Compound & Symmetry & Case & Method & Density of states within about 0.2 eV of the Fermi level [states/eV per atom] \\
\hline
orthorhombic TiSi (titanium monosilicide) & Cmmm, #65 & (0 1 0) face, 10.5 Å film & PBEsol & 0.710 \\
LaNi2Si & R-3m & (11-20) surface, 8.0 Å film & PBEsol & 0.805 \\